Calculated properties

PBE run on Al₂NP(112̄0) slab (P3m1, No. 156), 7.0 Å film finished: ionization potential = 5.32 eV
r²SCAN run on Ga₃AlAs₂P₂(010) slab (Cm, No. 8), 5.9 Å film finished: ionization potential = 5.54 eV
rVV10 run on corundum-type In₂O₃(0001) slab (R3̄c, No. 167), 12.1 Å film finished: ionization potential = 6.33 eV [lab value: In2O3 (Ia-3): ionisation energy 8.15 eV]
r²SCAN run on GaAlO₃, (0001) surface slab, about 9 Å thick, with Bi for the outermost Ga finished: ionization potential = 4.78 eV